Calculated properties

r2SCAN+rVV10 predicts that a short-circuited TiN(111)/Al0.67Sc0.33N(0001)/TiN(111) capacitor with a wurtzite film and Ti-terminated electrodes (8 cation planes thick, ordered alloy with zigzag chains of the rarer cation, rock-salt TiN strained to fit the film, single domain, with 1/3 F added for each outermost cation at its top interface, polarized toward the top interface, at the interface that the polarization points toward) (remark: not checked against measurements; the electrode is strained by up to 5.6%) has a maximum height of the film's N atoms above its outermost cation plane of -0.53 Å.